{"compound": "Ru4CoAu4", "space_group": "I4/mmm, tetragonal", "method": "r2SCAN", "remark": "doubtful: it includes the strain energy of another functional's geometry", "energy of mixing ΔE_mix (reference states: Ru4Au5 and Ru4Co5, both in space group I4/mmm) [meV/atom]": 127.5}